## ordered NiP$_{0.5}$As$_{0.5}$ (space group P3m1), neutral Ni interstitial (Ni$_{i}$), supercell size: 36 atoms
GGA-PBEsol results
electronic density of states near the Fermi level (within about 0.4 eV): 0.499 states/eV per atom

## NiFeB$_2$ (space group Pmn2$_1$), C at the B position (C$_{B}$) (next to 2 B, 3 Fe and 4 Ni), 1 of 16 replaced
GGA-PBE results
electronic density of states near the Fermi level (within about 0.4 eV): 0.533 states/eV per atom
spin polarization P close to the Fermi level: -20.74 %
total spin moment m$_s$ of the cell: 2.368 μB
largest local magnetic moment (spin contribution): 0.616 μB

## CoTiSi (space group P31m), Bi at the Si position (Bi$_{Si}$) (next to 3 Co and 6 Ti), 1 of 9 replaced
r2SCAN meta-GGA results
electronic density of states near the Fermi level (within about 0.4 eV): 0.667 states/eV per atom

## Pt$_2$Sn$_2$SSe$_7$ (space group P3m1)
vdW-DF-cx results
electronic density of states near the Fermi level (within about 0.4 eV): 0.162 states/eV per atom

## 4H hexagonal elemental silver, substitutional Pt dopant (Pt$_{Ag}$) (site 1 of 2), dopant: Pt, 25%
BLYP results
electronic density of states near the Fermi level (within about 0.4 eV): 0.373 states/eV per atom

## Cu$_2$SrGe$_2$ (space group I4/mmm)
DFT-LDA results
electronic density of states near the Fermi level (within about 0.4 eV): 0.328 states/eV per atom

## WNbS$_4$ (space group P-6m2), P at the S position (P$_{S}$) (next to 3 W), dopant: P, 25%
PBE+D3(BJ) results
electronic density of states near the Fermi level (within about 0.4 eV): 0.169 states/eV per atom

## MnInO$_3$ (space group P6$_3$/mmc), neutral O vacancy defect (Vac$_{O}$) (4-fold site), supercell size: 30 atoms
r2SCAN meta-GGA results
remark: not the ground state
electronic density of states near the Fermi level (within about 0.4 eV): 0.107 states/eV per atom
spin polarization P close to the Fermi level: 97.86 %
total spin moment m$_s$ of the cell: 24 μB
largest local magnetic moment (spin contribution): 3.536 μB

## TiNiSi2 (space group Pmmn), neutral Ti-on-Ni antisite, 32-atom cell
GGA-PBEsol results
electronic density of states near the Fermi level (within about 0.4 eV): 0.509 states/eV per atom

## Ti2GaAl (space group Cmmm), under +0.75% of biaxial strain in the (100) plane ({100} on the underlying tetragonal axes)
GGA-PBE results
electronic density of states near the Fermi level (within about 0.4 eV): 0.804 states/eV per atom

## Re$_2$Na$_2$AsP (space group P4mm), S at the P position (S$_{P}$), +3% biaxial strain in the (001) plane, 1/4 doping
GGA-PBE results
electronic density of states near the Fermi level (within about 0.4 eV): 0.537 states/eV per atom

## Ti3Ni3Al2 (space group Pm)
GGA-PBEsol results
electronic density of states near the Fermi level (within about 0.4 eV): 0.918 states/eV per atom

## WTi (space group P2$_1$/m)
GGA-PBEsol results
electronic density of states near the Fermi level (within about 0.4 eV): 1.205 states/eV per atom

## WMo$_2$Hf$_3$N$_6$ (space group P3)
GGA-PBEsol results
electronic density of states near the Fermi level (within about 0.4 eV): 0.170 states/eV per atom
enthalpy of mixing ΔH$_{mix}$ from the P-6 end members HfWN$_2$ and HfMoN$_2$: -7.893 meV/atom

## ZrCo$_2$Si$_2$ (space group I4/mmm), Al at the Si position (Al$_{Si}$), 1 of 10 replaced
GGA-PBEsol results
electronic density of states near the Fermi level (within about 0.4 eV): 0.576 states/eV per atom

## ordered Zr$_{0.5}$Ti$_{0.5}$Si (space group P2$_1$/m), Zn at the Si position (Zn$_{Si}$) (next to 2 Si, 4 Ti and 3 Zr), 25% Zn-doped, at a (100) biaxial strain of +1% (ordered structure's axes)
PW91 results
electronic density of states near the Fermi level (within about 0.4 eV): 0.602 states/eV per atom

## LiMg6MnO8 (space group P4/mmm), neutral O vacancy (next to 2 Li and 4 Mg), 32-atom cell
GGA-PBEsol results
electronic density of states near the Fermi level (within about 0.4 eV): 0.103 states/eV per atom
spin polarization P close to the Fermi level: 36.31 %
total spin moment m$_s$ of the cell: 8.019 μB
largest local magnetic moment (spin contribution): 3.594 μB

## SnPbGe2Si2 (space group Cm)
r2SCAN meta-GGA results
electronic density of states near the Fermi level (within about 0.4 eV): 0.053 states/eV per atom
enthalpy of mixing ΔH$_{mix}$ from the Cm end members SnGeSi and PbGeSi: 6.833 meV/atom

## Ta$_3$Si$_3$C$_5$ (space group Cm)
GGA-PBEsol results
electronic density of states near the Fermi level (within about 0.4 eV): 0.186 states/eV per atom

## NbSi$_3$C$_4$ (space group P3m1)
optB88-vdW results
electronic density of states near the Fermi level (within about 0.4 eV): 0.304 states/eV per atom

## SbAs (space group R3m), neutral Sb vacancy, 32-atom cell
r2SCAN meta-GGA results
electronic density of states near the Fermi level (within about 0.4 eV): 0.268 states/eV per atom

## AgSe (space group F-43m), neutral Se-on-Ag antisite, 32-atom cell
PBE+D4 results
electronic density of states near the Fermi level (within about 0.4 eV): 0.735 states/eV per atom

## rock-salt lanthanum monoantimonide (space group Fm-3m)
r²SCAN+rVV10 results
electronic density of states near the Fermi level (within about 0.4 eV): 0.109 states/eV per atom

## Heusler InCu$_2$Lu (space group Fm-3m)
LAK results
electronic density of states near the Fermi level (within about 0.4 eV): 0.317 states/eV per atom

## GaInPSb (space group P3m1), neutral P vacancy defect (Vac$_{P}$), supercell size: 36 atoms
rSCAN results
electronic density of states near the Fermi level (within about 0.4 eV): 0.181 states/eV per atom

## ZrTa2C3 (space group P-3m1), Sc substituting for Zr, 1 in 4
optB86b-vdW results
electronic density of states near the Fermi level (within about 0.4 eV): 0.280 states/eV per atom

## ordered Hf$_{0.75}$Ti$_{0.25}$Se$_2$ (space group C2/m)
DFT-LDA results
electronic density of states near the Fermi level (within about 0.4 eV): 0.217 states/eV per atom

## TiHf$_4$S$_2$Se$_8$ (space group P3m1)
r²SCAN+D3(BJ) results
electronic density of states near the Fermi level (within about 0.4 eV): 0.085 states/eV per atom

## ordered TiGe$_{0.5}$Si$_{1.5}$ (space group C222), Ga at the Si position (Ga$_{Si}$) (next to 3 Ge, 6 Si and 5 Ti), 1 of 12 replaced
GGA-PBEsol results
electronic density of states near the Fermi level (within about 0.4 eV): 0.396 states/eV per atom

## Cd$_3$Ni$_3$S$_4$ (space group Pm), P at the S position (P$_{S}$) (next to 1 Ni), dopant: P, 25%
optB88-vdW results
electronic density of states near the Fermi level (within about 0.4 eV): 0.477 states/eV per atom

## PtIrGeSi (space group Pm), Zn at the Pt position (Zn$_{Pt}$) (10-fold site), 12.5% Zn-doped, at a (001) biaxial strain of -1.5% (ordered structure's axes)
DFT-LDA results
electronic density of states near the Fermi level (within about 0.4 eV): 0.229 states/eV per atom

## MgIn3 (space group I4/mmm), Cd substituting for In (site 1 of 2), 1 in 27
GGA-PBE results
electronic density of states near the Fermi level (within about 0.4 eV): 0.454 states/eV per atom